Simulation summary

harmonic transition-state theory on r²SCAN+rVV10//rev-vdW-DF2 gives CHNH* dissociation to HCN* + H* at the (0001) surface of ruthenium (remark: the same calculation in rev-vdW-DF2 missed its lab check on barriers) a log10 of the forward rate constant in s⁻¹ at 200 °C of 1.3, a log10 of the forward rate constant in s⁻¹ at 300 °C of 3.4, a log10 of the forward rate constant in s⁻¹ at 400 °C of 5.0 and a log10 kb (s⁻¹ per site, unit coverages) at 300 °C of 0.5. harmonic transition-state theory on RPBE//rev-vdW-DF2 gives the reaction Mo(N(CH3)2)* + H* → Mo* + HN(CH3)2* on Mo(111) (remark: a lower minimum lies just before the saddle) a lg(kf/s⁻¹) at 200 °C, site-normalised, unit coverages of -2.8, a lg(kf/s⁻¹) at 300 °C, site-normalised, unit coverages of 0.1 and a lg(kf/s⁻¹) at 400 °C, site-normalised, unit coverages of 2.2.